orthorhombic vanadium monoxide (space group Pmmn), double counting: following, kelvin: 600 by r²SCAN+DMFT at 600 K, paramagnetic -> paramagnet's gap by DMFT 2.4 eV, paramagnet's largest lasting local moment along one axis by DMFT 2.85 μB, largest instantaneous local moment along one axis by DMFT 2.93 μB
hexagonal NbCo2Si (space group P6_3/mmc) by r²SCAN -> calculated band gap 0.0 eV
triclinic BeSi2Sb2 (space group P1) by r²SCAN+rVV10 -> net moment 0.0 μB/atom
trigonal AlCu5O4 (space group P-3m1) by PET-MAD, harmonic, on a structure that the potential relaxed and DFT didn't -> lowest optical phonon at Γ (negative if imaginary) by a learned potential 37 cm⁻¹, highest phonon at Γ without the LO shift by a learned potential 771 cm⁻¹, lowest phonon among the waves that double the cell (negative if imaginary) by a learned potential 16 cm⁻¹, most imaginary phonon (negative, or 0 if there is none) by a learned potential 0 cm⁻¹, top of the phonon spectrum by a learned potential 771 cm⁻¹, mean phonon frequency by a learned potential 320 cm⁻¹
cubic BiAgFr2Br6 (space group Fm-3m), (100) surface by r²SCAN -> surface energy 0.2 J/m2
monoclinic hafnium oxynitrate (space group P2_1) by r²SCAN+rVV10 -> energy of formation -1.3 eV/atom
monoclinic V5Mg7O12 (space group Cm) by r²SCAN+U -> density 4.43 g/cm³, energy above competing phases 7 meV/atom
Sc3InSe6 (space group C2/m) by r²SCAN+rVV10 -> density 4.77 g/cm³, energy above competing phases 55 meV/atom, cohesive energy 4.75 eV/atom
monoclinic VNb2S9 (space group P2_1/m), double counting: fixed, bands: pbesol, kelvin: 600 by PBEsol+DMFT at 600 K with a fixed double counting, paramagnetic -> paramagnet's gap by DMFT 0.2 eV, paramagnet's largest lasting local moment along one axis by DMFT 1.25 μB, largest instantaneous local moment along one axis by DMFT 1.97 μB
MgGeP2 (space group I-42d) by r²SCAN+rVV10 -> bulk modulus 73 GPa
monoclinic copper molybdate (space group C2/c) by r²SCAN+U -> bulk modulus 9 GPa; vs experiment: CuMoO4 (α, P-1): bulk modulus = 67 GPa (second-order Birch-Murnaghan fit, B' fixed at 4, high-pressure powder XRD)
monoclinic NbTi2NiN5 (space group C2/m) by HSE -> calculated band gap 0.5 eV